Calculated properties

compound  case  theory  remark  adsorption energy, defined as E(adsorbate/surface) − E(surface) − E(free adsorbate) [eV]
Si(100)-(2×1) with one Br on each dimer atom, with adsorbed AlMe3  associative (non-dissociative) adsorption at 0.85 nm⁻²  HSE06-D3//r2SCAN+rVV10  not checked against measurements; counts from the monomer, though the vapour can be largely dimers; at best metastable, as a reacted form is lower in r2SCAN+rVV10  -0.50
SF6 on α-cristobalite SiO2(101) with 4.9 single silanols per nm²  associative (non-dissociative) adsorption at 0.61 nm⁻²  rev-vdW-DF2//r2SCAN+rVV10  the same calculation in r2SCAN+rVV10 missed its lab check  -0.21
TaCl5 adsorbate on monoclinic HfO2(001) bearing 7.6 bridging F per nm² from fluorination  associative (non-dissociative) adsorption at 0.95 nm⁻²  HSE06-D3//r2SCAN+rVV10  not checked against measurements; one of several forms of this termination; the surface is metastable, as it has a lower form  -2.07